{"formula": "CuGe2As3", "sg": "Imm2", "xc": "PET-MAD-S 1.6 (machine-learned potential)", "remark": "without LO-TO splitting", "highest phonon wavenumber at q = 0 (without LO–TO splitting) [cm-1]": 267}
{"formula": "LiTi2As3", "sg": "P-4m2", "xc": "r2SCAN meta-GGA", "formation energy from the elements [eV/atom]": -0.72}
{"formula": "Sb2SSeTe", "sg": "P21/m", "case": "+1% biaxial strain in the (010) plane", "xc": "r2SCAN+D3(BJ)", "strain energy [meV atom⁻¹]": 0.676, "mean in-plane stress (negative in compression) [GPa]": 0.346}
{"formula": "Sc4InN2S", "sg": "P-6m2", "xc": "HISS", "average DOS within approximately ±0.2 eV of the Fermi level [states/eV per atom]": 0.347}
{"formula": "Cs2ZrCl6", "sg": "P-3m1", "case": "+1% uniaxial strain along [1-100]", "xc": "r2SCAN+D3(BJ)+SOC", "strain energy [meV atom⁻¹]": 0.264, "uniaxial tensile stress (negative in compression) [GPa]": 0.275}
{"formula": "SiSe2", "sg": "C2221", "experiment": "SiSe2 (Ibam): density = 3.65 g/cm³", "xc": "r2SCAN meta-GGA", "crystallographic density Dx [g/cc]": 3.584, "average distance from each atom to its closest neighbor [angstrom]": 2.285, "lattice constant a [angstrom]": 5.713, "unit-cell parameter b [angstrom]": 11.31, "unit-cell edge length c [angstrom]": 10.67, "average Se-site bond length (2 nearest neighbors) [angstrom]": 2.293}
{"formula": "Nb2MoAu", "sg": "Fm-3m", "xc": "r2SCAN-L", "average DOS within approximately ±0.2 eV of the Fermi level [states/eV per atom]": 1.007, "mean Fermi speed [10⁵ m/s]": 3.260}
{"formula": "ordered CdSe0.125Te0.875", "sg": "P-42m", "xc": "DFT (PBEsol)", "θD from the mean sound velocity [K]": 162.7}
{"formula": "Cd5ZnSSe5", "sg": "R3", "case": "-1% biaxial strain in the (0001) plane", "xc": "r2SCAN meta-GGA", "volume [Å3/atom]": 26.9}
{"formula": "NiPd2Sn", "sg": "P4/mmm", "xc": "PET-OMAD-S (machine-learned potential)", "GH [GPa]": 66.11, "VRH Young's modulus [GPa]": 175.4, "highest Gamma-point phonon wavenumber of the calculated cell [cm-1]": 242.3, "energy of mixing ΔE_mix (reference states: Pd3Sn and Ni3Sn, both in space group Pm-3m) [meV atom⁻¹]": 38.96, "Hill-averaged Poisson ratio": 0.326, "longitudinal sound speed in the polycrystalline material [km s⁻¹]": 4.818}
{"formula": "ordered AlP0.5As0.5", "sg": "R-3m", "xc": "rVV10", "remark": "doubtful: it includes the strain energy of another functional's geometry", "formation energy from the elements [eV/atom]": -0.21}
{"formula": "MgCoGe", "sg": "P4/nmm", "case": "+1.5% biaxial strain in the (001) plane, other dimensions held", "xc": "r2SCAN+rVV10", "average DOS within approximately ±0.2 eV of the Fermi level [states/eV per atom]": 0.542, "strain energy [meV atom⁻¹]": 5.401, "mean in-plane stress (negative in compression) [GPa]": 3.588}
{"formula": "NaLiCdSnTe4", "sg": "I-4", "xc": "HSE06 hybrid DFT", "highest Gamma-point phonon wavenumber of the calculated cell [cm-1]": 288.6}
{"formula": "TePI", "sg": "P3m1", "xc": "DFT-LDA", "volume [Å3/atom]": 28.4}
{"formula": "LiAg2NbSeS3", "sg": "Cm", "xc": "HSE06 hybrid DFT", "highest Gamma-point phonon wavenumber of the calculated cell [cm-1]": 441.1, "energy of mixing ΔE_mix (reference states: LiAg2NbSe4 and LiAg2NbS4, both in space group P-42m) [meV atom⁻¹]": -1.582}
{"formula": "V7Cr", "sg": "I4/mmm", "case": "-1.5% biaxial strain in the (001) plane", "xc": "r2SCAN meta-GGA", "frequency of the lowest Γ-point optical mode (negative values denote imaginary frequencies) [cm-1]": 150.3}